Calculated properties

C-type O3Y2, interstitial O neighboring interstitial O (O_{i}–O_{i}), spin-1/2 center with charge +1 and roughly C1 symmetry by DD-PBE0 on HSE06 geometries → net spin on all the O atoms 1.01 electrons, net spin on all the Y atoms -0.01 electrons
wurtzite ZnO in P63mc, S on O's site next to a vacancy of Zn, charge +1, spin 1/2, about C1 symmetry by HSE06 → net spin on all the O atoms 0.45 electrons, net spin on all the S atoms 0.47 electrons, net spin on all the Zn atoms 0.08 electrons
monoclinic O2Zr, Zr-site Y neighboring Zr-site Y (YZr–YZr), spin-1/2 center with charge -1 and roughly C1 symmetry by r2SCAN on HSE06 geometries (remark: this charge is never the stable one) → net spin on all the O atoms 1.04 electrons, net spin on all the Y atoms -0.01 electrons, net spin on all the Zr atoms -0.03 electrons
rutile TiO2 in P42/mnm, Pd on Ti's site, charge +2, spin 1, about Cs symmetry by DD-PBE0 on HSE06 geometries (remark: a lower, rearranged state exists) → net spin on all the O atoms 1.92 electrons, net spin on all the Pd atoms 0.19 electrons, net spin on all the Ti atoms -0.12 electrons
tetragonal O3SrTi, Ti-site Tc (TcTi), spin-3/2 center with charge 0 and roughly C1 symmetry by DD-PBE0 on HSE06 geometries (remark: some of the distortion may be the host's own) → net spin on all the O atoms 0.67 electrons, net spin on all the Sr atoms 0.01 electrons, net spin on all the Tc atoms 2.15 electrons, net spin on all the Ti atoms 0.17 electrons
cassiterite (O2Sn), Sn-site Tc (TcSn), charge +2, spin 1/2, about D2h symmetry by PBEsol on HSE06 geometries → net spin on all the O atoms 0.21 electrons, net spin on all the Sn atoms 0.07 electrons, net spin on all the Tc atoms 0.72 electrons